r2SCAN+rVV10 on rev-vdW-DF2 geometries gives an ordered monolayer of the phosphonic acid C6H6F9O3P (R-PO(OH)2 → RPO3H* + ½ H2, R = 1H,1H,2H,2H-perfluorohexyl) on (111) face of bare silver (Γ = 2.78 molecules nm⁻², 1/cell) (remark: this kind of calculation missed its lab check; such changes were mostly too negative) a ΔΦ of 1.09 eV. HSE06 on r2SCAN+rVV10 geometries gives wurtzite GaN alloyed with Li and P at 12.5% and 12.5% of the cation sites, respectively (zero external stress, single Ga36Li6P6N48 SQS cell, concerted ferroelectric switching via layered hexagonal geometry) a calculated band gap (at the transition state) of 1.7 eV. RPBE on r2SCAN geometries gives vacancy-mediated Os diffusion in NbB2 (niobium diboride) (P6/mmm) (on the Nb sublattice, in a pair with one Nb vacancy) (remark: the same calculation in r2SCAN missed its lab check) an Ea for diffusion at constant cv of 4.43 eV. HSE06 hybrid DFT gives a near-interfacial C_i defect in the SiO2-on-4H-SiC(1-100) structure (0.6 Å into amorphous SiO2 from interface 2, bonded to 1 C + 1 O at charge +2 and to 1 C + 2 Si at charge -2) (remark: one site in one model) a net spin magnetic moment in charge state +2 of 0.00 Bohr magnetons, a nearest-neighbour distance of the C atom (C–O), q = +2 of 1.183 Å and an IAO partial charge on C (charge state +2) of 0.52 e. r2SCAN ΔSCF on HSE06 geometries gives a Si atom (bonded to 3 O at 1.57 to 1.67 Å and 1 N at 1.80 Å; 2.1 Å from the defect's centre; 1.1 Å into the amorphous SiO2 from the interface at the N face (000-1) of GaN) at an O vacancy (charge +2; 1.3 Å into the amorphous SiO2 from the interface at the N face (000-1) of GaN) in a stack of SiO2 on the polar faces of GaN (remark: atoms' shifts narrowly missed their lab check; one small model of the interface; includes a wider rearrangement of the stack; the frozen core made Si's shifts 12% too large in test molecules) a ΔBE (Si 2p, same atom, with defect minus without) of 1.33 eV. transition-state theory with Eckart tunneling on ωB97M-V//ωB97X-D3(BJ) predicts that the gas-phase ligand exchange TaCp(CO)4 + AlCl3 → TaCl(CO)4 + AlCpCl2 (remark: not checked against measurements) has a base-10 logarithm of the limiting high-pressure rate constant k∞ in cm³ molecule⁻¹ s⁻¹ at 100 °C of -29.3, a base-10 logarithm of the limiting high-pressure rate constant k∞ in cm³ molecule⁻¹ s⁻¹ at 200 °C of -24.9, a base-10 logarithm of the limiting high-pressure rate constant k∞ in cm³ molecule⁻¹ s⁻¹ at 300 °C of -22.4 and a base-10 logarithm of the limiting high-pressure rate constant k∞ in cm³ molecule⁻¹ s⁻¹ at 400 °C of -21.2. r2SCAN meta-GGA predicts that an In atom (bonded to 6 O; 3.28 Å from the defect) at interstitial H (charge +1; as a hydroxyl; nearest metals Zn at 2.4 Å, In at 2.6 Å, In at 2.7 Å, Zn at 2.9 Å and Zn at 3.0 Å) in amorphous oxide with a metal composition of In:Ga:Zn = 1:1:2 (remark: not checked against measurements; a learned potential made the glass; without the cell's charged background, about 0.2 eV higher per unit of positive charge; with the core hole its sign may differ) has an initial-state In 1s core-level shift (CLS) from the mean In binding energy in the defect-free film of 0.24 eV and an initial-state contribution to the In 1s binding energy shift, referenced to the same atom with no defect present of 0.08 eV. r2SCAN meta-GGA gives an ordered alloy with C on 1 of 8 Al sites in AlN (P63mc) (wurtzite structure, neutral Al7CN8 cell of symmetry Cm, in tension along [0001], other stresses relaxed) (remark: the cell distorts with no load, and only one orientation of that was followed) a true stress at 1% elongation of 3.16 GPa, a true stress at 2.5% elongation of 8.14 GPa, a true stress at 5% elongation of 16.4 GPa, a true stress at 7.5% elongation of 24.2 GPa, a true stress at 10% elongation of 30.5 GPa and a true stress at 12.5% elongation of 32.9 GPa.